Computed values

Q: What does DFT (PBEsol) give for Ag2CdHfSSe3 (space group Amm2)?
A: The volume per atom is 26.1 Å3/atom.